Computed values

| Compound | Symmetry | Case | Method | Formation energy per atom [eV/atom] |
|---|---|---|---|---|
| Au3 Sn1 | P6_3/mmc | - | r²SCAN+rVV10 | -0.01 |
| Mg1 O12 W6 | R-3 | - | r2SCAN meta-GGA | -2.13 |
| TaIr5Ga2 | I4/mmm | - | r2SCAN meta-GGA | -0.53 |
| zircon-type scandium orthovanadate | I4_1/amd | - | r²SCAN+U | -3.07 |
| In1 Na2 O6 Rb1 Sc2 | P6_3/mmc | - | HSE06 hybrid DFT | -2.47 |
| Au3 C1 Ti2 | P-3m1 | - | r2SCAN meta-GGA | -0.55 |
| Ho14Si4As13 | R-3m | no spin | r2SCAN meta-GGA | -1.52 |
| Zr36Au17BC18 | P-6m2 | - | r2SCAN meta-GGA | -0.73 |
| LaIr2Ge2 | I4/mmm | - | r2SCAN meta-GGA | -0.86 |
| Br1 La3 O2 Ru1 Sb1 Si1 | P4/nmm | - | r²SCAN+rVV10 | -2.36 |
| B2 Eu2 O5 | P2_1/c | - | r2SCAN meta-GGA | -2.95 |
| Ag2 Cd1 S2 Se2 Sn1 | Pc | - | r²SCAN+rVV10 | -0.41 |
| Rh1 Sn1 Y1 | P-62m | - | r2SCAN meta-GGA | -0.95 |
| MgVN2 | P2/c | - | r2SCAN meta-GGA | -1.20 |
| Sc1 Te2 | C2/m | - | rev-vdW-DF2 | -0.94 |
| Ge2 Ni6 Si1 | P-62m | - | r2SCAN meta-GGA | -0.36 |